[transition-state theory on HSE06-D3(BJ)//r²SCAN+rVV10] amorphous SiO2 with 4.1 OH/nm², reaction O-H* + MoCl5 → O-MoCl4* + HCl at a full inhibitor layer of benzoic acid (bound by PhCOOH + OH* → C7H5O2* + H2O; 3.4 per nm²), less one molecule per cell,, lateral cell area 1.45 nm², under 10 Pa of gas (remark: not checked against measurements; one patch of a glass that a learned potential made; the slab has a lower form; with estimated vibrations): log10(net TOF / s⁻¹) at 250 °C, without competing reactions = -4.9, log10(net TOF / s⁻¹) at 400 °C, without competing reactions = -4.1, log10(net TOF / s⁻¹) at 550 °C, without competing reactions = -3.6
[rev-vdW-DF2//r²SCAN+rVV10] amorphous WO3 with 4.1 OH per nm² (a model of tungsten's native oxide), carrying the product of Mo(PhEt)2 → Mo(PhEt)* + PhEt, reaction Mo(PhEt)* + H2 → MoH(PhEt·H)*, slab cell with a surface area of 1.46 nm² (remark: not checked against measurements; one patch of a glass that a learned potential made; the precursor's own reaction is doubtful): reaction energy from the separated reactants to the adsorbed products = 0.00 eV
[HSE06-D3(BJ)//r²SCAN+rVV10] hydrogen-passivated Si0.5Ge0.5(100)-(2×1) surface with a single H on every dimer atom, reaction Si-H* + Hf(NEtMe)4 → Si-NEtMe* + HfH(NEtMe)3 (Hf(NEtMe)4 = tetrakis(ethylmethylamido)hafnium), slab cell with a surface area of 1.22 nm² (remark: r2SCAN+rVV10 missed its lab check on barriers; a lower path may exist; crowded by its periodic images; one random arrangement of the alloy): activation energy E_a referenced to the adsorbed state = 0.92 eV, transition-state energy relative to the separated reactants = -0.10 eV
[rev-vdW-DF2//r²SCAN+rVV10] Cu2O(100) with 5.6 bridging OH per nm² (a model of copper's native oxide), carrying the product of O-H* + CoCp2 → O-Co(C5H5)* + CpH, reaction Co(C5H5)* + H2 → CoH* + CpH, slab cell with a surface area of 1.43 nm² (remark: not checked against measurements; its electronic state is in doubt; the precursor's own reaction is doubtful): net reaction energy with reactants and products at infinite separation = 1.59 eV, ΔE_des (gaseous product) = 1.89 eV
[transition-state theory on ωB97M-V//r²SCAN+rVV10] aminated monoclinic HfO2(001) with 3.8 × 10¹⁴ cm⁻² bridging NH2 and 3.8 × 10¹⁴ cm⁻² bridging OH, reaction O-H* + Ru(EtCp)2 → O-Ru(EtCp)* + EtCpH (Ru(EtCp)2 = bis(ethylcyclopentadienyl)ruthenium), lateral cell area 1.06 nm², under 10 Pa of gas (remark: r2SCAN+rVV10 missed its lab check on sticking probabilities; a higher saddle may lie on the way; crowded by its periodic images; the slab has a lower form): Arrhenius activation energy at 250 °C, relative to the adsorbed state = 2.56 eV, log10 of the rate constant from the adsorbed state in s⁻¹ at 250 °C = -11.5, log10 of the backward rate constant (s⁻¹) at 250 °C = 5.7, decadic logarithm of the reaction probability per incident molecule at 250 °C = -19.7
[transition-state theory on r²SCAN+rVV10] fluorine-terminated TiN(111) with fluorine on every site that the next nitrogen layer would occupy, (cyclopentadienyl)tris(dimethylamido)hafnium adsorbed, slab cell with a surface area of 0.93 nm² (remark: not checked against measurements): Arrhenius activation energy for molecular desorption (250 °C) = 0.62 eV, log10 of the pre-exponential factor for molecular desorption in s⁻¹ at 250 °C = 18.8, base-10 logarithm of the rate constant for desorption of the intact molecule in s⁻¹ at 150 °C = 11.4, base-10 logarithm of the rate constant for desorption of the intact molecule in s⁻¹ at 250 °C = 12.8
[transition-state theory on r²SCAN+rVV10] hydroxylated wurtzite ZnO(0001), with 5.6 bridging OH per nm², reaction O-H* + MoF6 → O-MoF5* + HF (with that O pulled off the surface in the product's settled form), 1.08 nm² cell, gas at 10 Pa (remark: this method missed its lab check on sticking probabilities; includes a rearrangement of the surface; the polar slab has an unscreened field; the saddle may be that of another motion): log10(net TOF / s⁻¹) at 150 °C, without competing reactions = 2.6, log10(net TOF / s⁻¹) at 250 °C, without competing reactions = 4.2, log10(net TOF / s⁻¹) at 350 °C, without competing reactions = 4.2, log10(net TOF / s⁻¹) at 450 °C, without competing reactions = 4.1
[r²SCAN+rVV10] bare cubic TaN(100), distorted, reaction RuCpEt(CO)2 → RuC9H10O2* (in which its C bonds to the surface's N; RuCpEt(CO)2 = dicarbonyl(cyclopentadienyl)(ethyl)ruthenium), 1.54 nm² cell (remark: a structure isn't fully relaxed; the ideal slab's distortion is peculiar to this cell): d_TS(C–N) of the bond formed in the reaction = 1.77 Å, lower bound on the imaginary frequency of the transition state = 455 1/cm
[r²SCAN+rVV10] bare Cu(100), reaction MoCl5 → MoCl4* + Cl* at a full inhibitor layer of butanethiol (bound by BuSH → C4H9S* + ½ H2; 5.9 per nm²), less one molecule per cell,, 1.01 nm² cell (remark: an inhibitor lifts off the surface, over an unknown barrier; includes a rearrangement of the surface; the inhibitors move aside, over an unknown barrier; the reference layer relaxed to a lower form): r‡(Mo–Cl) for the reacting atoms = 4.03 Å, r‡(Mo–Cu) for the reacting atoms = 4.42 Å, r‡(Cl–Cu) for the reacting atoms = 2.97 Å
[transition-state theory on r²SCAN+rVV10] bare C54-TiSi2(001), reaction [C2H5O]* + MoCl5 → Cl* + [C2H5O]MoCl4* at a full inhibitor layer of ethanol (bound by EtOH → C2H5O* + H*; 5.1 per nm²), less one molecule per cell,, 1.57 nm² cell, gas at 10 Pa (remark: not checked against measurements; from a constrained structure, not a true saddle; the product can fall back, so it assumes a further step that takes 1 s; the slab has a lower form; with estimated vibrations): log10(net TOF / s⁻¹) at 250 °C, without competing reactions = -5.4, log10(net TOF / s⁻¹) at 400 °C, without competing reactions = -3.8, log10(net TOF / s⁻¹) at 550 °C, without competing reactions = -3.1
[r²SCAN+rVV10] bare W(110), reaction C8H17S* → C8H17* + S* at a full inhibitor layer of 1-octanethiol (bound by OctSH → C8H17S* + ½ H2; 6.1 per nm²), 1.48 nm² cell (remark: this method missed its lab check on layers' densities and losses): kinetic barrier = 0.70 eV
[HSE06-D3(BJ)//r²SCAN+rVV10] hydroxylated ZrO2(-111) in the monoclinic phase, with 4.5 bridging OH/nm², reaction O-H* + Ru(acac)3 → O-Ru(acac)2* + Hacac (Ru(acac)3 = tris(acetylacetonato)ruthenium), slab cell with a surface area of 1.33 nm² (remark: r2SCAN+rVV10 missed its lab check on barriers; a lower, reacted state exists; crowded by its periodic images): activation energy E_a referenced to the adsorbed state = 0.91 eV